We ran mBEEF on MgAgZn2Te4 (space group Ama2) (remark: doubtful: it includes the strain energy of another functional's geometry) and found that its formation energy per atom is -0.49 eV atom⁻¹.

When NiTeBr (space group R3m, rhombohedral) is calculated with rVV10, the formation energy per atom is -0.35 eV atom⁻¹.

We ran MACE-MPA-0 (machine-learned potential) on K2Rb2TeSe (space group Imma, orthorhombic) and found that its formation energy per atom is -1.06 eV atom⁻¹.

We ran PET-MAD-S 1.6 (machine-learned potential) on HgGe2SnS4 (space group Cmmm, orthorhombic) and found that its formation energy per atom is -0.21 eV atom⁻¹.

When Y3RuZn3Ge2 (space group P-62m, hexagonal) is calculated with DFT (PBEsol), the formation energy per atom is -0.62 eV atom⁻¹.

We ran r2SCAN meta-GGA on BaAl2HfO6 (space group I-42m, tetragonal) and found that its formation energy per atom is -3.23 eV atom⁻¹.

We ran DFT (PBEsol) on Ge3Sn8C (space group P3m1, trigonal) and found that its formation energy per atom is 0.30 eV atom⁻¹.

We ran SevenNet-0 (machine-learned potential) on W2AlC (space group P63/mmc, hexagonal) and found that its formation energy per atom is -0.12 eV atom⁻¹.

We ran HSE06 hybrid DFT on Mg2AgAlSe4 (space group I-42m, tetragonal) and found that its formation energy per atom is -1.10 eV atom⁻¹.

We ran vdW-DF3-opt2 on Ir3Ag2Cu2 (space group I4mm, tetragonal) (remark: doubtful: it includes the strain energy of another functional's geometry) and found that its formation energy per atom is 0.20 eV atom⁻¹.

When W2Si3C5 (space group Imm2, orthorhombic) is calculated with mBEEF (remark: doubtful: it includes the strain energy of another functional's geometry), the formation energy per atom is 0.36 eV atom⁻¹.

When Ni2VSi (space group Pmc21, orthorhombic) is calculated with LAK (remark: doubtful: it includes the strain energy of another functional's geometry), the formation energy per atom is -0.17 eV atom⁻¹.